First-principles data

Compound  Space group  System  Theory  avg. transverse strain ε_T [%]
tetragonal IrCu8  I4/mmm  ε_[110] = +0.75%, uniaxial  DFT-r2SCAN  -0.319
MoN2  P63/mmc  -1.2% uniaxial strain along [11-20]  DFT-r2SCAN  0.263
α-Ti  P63/mmc  ε_[0001] = +1%, uniaxial  DFT-PBEsol  -0.310
tetragonal Al4AsS3  I4/mmm  ε_[001] = +1.2%, uniaxial  DFT-r2SCAN  -0.308
rutile GeO2  P42/mnm  ε_[110] = -2%, uniaxial  DFT-r2SCAN  0.242
tetragonal Pd4PtAg4  I4/mmm  ε_[001] = -2%, uniaxial  DFT-r2SCAN  0.906
gamma''-NbNi3  I4/mmm  +2% uniaxial strain along [001]  DFT-r2SCAN  -0.643
trigonal SrMg2N2  P-3m1  ε_[1-100] = +1.5%, uniaxial  DFT-r2SCAN  -0.310
rhombohedral BaLa2SnO6  R3  ε_[0001] = -3%, uniaxial  DFT-r2SCAN  0.668
rhombohedral GeSi11C2  R3m  ε_[0001] = -1.6%, uniaxial  DFT-r2SCAN  0.349
rhombohedral Sr2AsI  R-3m  ε_[1-100] = +1.5%, uniaxial  DFT-HSE06  -0.365
trigonal Ta2Sn2S7Se  P3m1  ε_[11-20] = -0.75%, uniaxial  r2SCAN+D3(BJ)  0.184
1T-NbTe2  -  ε_[1-100] = -1%, uniaxial  r2SCAN+D3(BJ)  0.260
tetragonal NbWRu6Si4  I4/mmm  ε_[001] = -1%, uniaxial  DFT-PBEsol  0.307
K2NiF4-type Ca2SiO4  I4/mmm  ε_[110] = +1.6%, uniaxial  DFT-r2SCAN  -0.276
PdPt2Sb2  R-3m  -2% uniaxial strain along [1-100]  DFT-r2SCAN  0.845